{"compound": "a-WO3", "system": "one He atom, in the limiting constriction of one cell, whose centre lies 3.65 Å from the nearest atom of the undistorted network, shortest contact 3.64 Å for He···O", "method": "PBE0-D3(BJ) on r2SCAN+rVV10 geometries", "remark": "not checked against measurements; a learned potential made the glass; its cells are open ones, with large voids; counted from a lower form of the glass; the top is approximate, as no saddle converged", "diffusion barrier (highest point on the lowest-barrier path through the glass, relative to the lowest-energy site) [eV]": 0.00}
{"compound": "a-ZnSnO3", "system": "one Ne atom, at one cell's bottleneck, in a ring of 4 Sn, 1 Zn and 5 O atoms, centred 1.63 Å from the nearest atom of the undisturbed glass, closest contact Ne to O 2.20 Å", "method": "PBE0-D3(BJ) on r2SCAN+rVV10 geometries", "remark": "not checked against measurements; a learned potential made the glass; the energy may include a settling of the glass; a lower site may be missing", "diffusion barrier (highest point on the lowest-barrier path through the glass, relative to the lowest-energy site) [eV]": 1.70}
{"compound": "a-Nb2O5", "system": "one H2O molecule", "method": "r2SCAN+rVV10", "remark": "not checked against measurements; a learned potential made the glass; for the intact gas, which may also react with the glass; in some cells one of the path's saddles is unconfirmed, so the barrier may be too low, or a lower path may be missing, or what the saddle joins is unconfirmed, or the barrier is only a lower bound for its path, or counted from a lower form of the glass, or the energy may include a settling of the glass", "median migration energy Em of 5 model cells (deepest site to the peak of the lowest-barrier path across the glass) [eV]": 1.40, "E_top − E_site for diffusion, ZPE included (highest point of the easiest path through the glass above the lowest-energy site, 5-cell median) [eV]": 1.40}
{"compound": "a-TiSi2O6", "system": "one He atom", "method": "r2SCAN+rVV10", "remark": "not checked against measurements; a learned potential made the glass; in some cells counted from a lower form of the glass", "median migration energy Em of 5 model cells (deepest site to the peak of the lowest-barrier path across the glass) [eV]": 0.30, "E_top − E_site for diffusion, ZPE included (highest point of the easiest path through the glass above the lowest-energy site, 5-cell median) [eV]": 0.32}
{"compound": "a-HfAl2O5", "system": "one Kr atom", "method": "rev-vdW-DF2 on r2SCAN+rVV10 geometries", "remark": "not checked against measurements; a learned potential made the glass; in some cells one of the path's saddles is unconfirmed, so the barrier may be too low, or a lower path may be missing, or counted from a lower form of the glass", "median migration energy Em of 5 model cells (deepest site to the peak of the lowest-barrier path across the glass) [eV]": 4.11}
{"compound": "amorphous SiBCN containing 8 atomic percent hydrogen (modeled as Si28B24N54C8H10)", "system": "one NO molecule", "method": "PBE0-D3(BJ) on r2SCAN+rVV10 geometries", "remark": "not checked against measurements; the glass is a bond-switching model; the search can miss sites where the gas takes an electron or reacts; for the intact gas, which may also react with the glass; may be too low, as a cell with no path isn't counted; in some cells counted from a lower form of the glass, or what the saddle joins is unconfirmed, or the barrier is only a lower bound for its path, or the top is approximate, as no saddle converged, or a structure isn't fully relaxed, or another electronic state may be lower", "median migration energy Em of 4 model cells (deepest site to the peak of the lowest-barrier path across the glass) [eV]": 1.12}